First-principles data

We ran HSE06 on As on Si's site next to F on O's site in alpha-quartz SiO2 [P3221] (charge -1, spin 1/2, about C1 symmetry, nucleus: O with 1 Si at 1.58 Å and 1 As at 1.90 Å, part of the defect, 1.9 Å from the atom with the most spin) (remark: this charge is never the stable one) and found that its principal component of A(¹⁷O) with the smallest absolute value is -12.1 MHz, its principal component of A(¹⁷O) with the second-largest magnitude is -13.7 MHz, its principal component of A(¹⁷O) with the largest absolute value is -49.0 MHz and its core correction A1c to the ¹⁷O Fermi-contact hyperfine coupling is 8.72 MHz.
When the (Al_Hf–N_O) defect complex in monoclinic hafnium dioxide [P2₁/c] (charge +1, spin 1/2, on the O site with 3 Hf at a mean 2.08 Å, about C1 symmetry, nucleus: O with 1 N at 1.37 Å and 2 Hf at 2.06 to 2.18 Å, 1.37 Å from the atom with the most spin) is calculated with HSE06 (remark: this charge is never the stable one), the principal component of A(¹⁷O) with the smallest absolute value is 10.4 MHz, the principal component of A(¹⁷O) with the second-largest magnitude is 14.0 MHz, the principal component of A(¹⁷O) with the largest absolute value is -79.2 MHz and the core correction A1c to the ¹⁷O Fermi-contact hyperfine coupling is 23.6 MHz.
We ran HSE06 on the (F_O–Hᵢ) defect complex in alpha-aluminium oxide [R3̄c] (charge -1, spin 1/2, about C1 symmetry, nucleus: O with 4 Al at 1.84 to 2.13 Å, 2.13 Å from the atom with the most spin) (remark: this charge is never the stable one) and found that its principal component of A(¹⁷O) with the smallest absolute value is -74.4 MHz, its principal component of A(¹⁷O) with the second-largest magnitude is -74.5 MHz, its principal component of A(¹⁷O) with the largest absolute value is -92.8 MHz and its core correction A1c to the ¹⁷O Fermi-contact hyperfine coupling is 3.42 MHz.